First-principles data

r2SCAN+U run on orthorhombic CsFeF₄ (Pmma) finished: me*[010] = 41 m0, electron mass parallel to the a-axis = 43 m0
r2SCAN run on Y2Sc2BiP (I4mm) finished: modulus of rigidity = 47.5 GPa, Young's modulus = 118 GPa, Poisson's ratio σ = 0.24, ρ_calc = 5.85 g/cm3, hydrostatic bulk modulus = 74.9 GPa, universal anisotropy factor AU = 0.25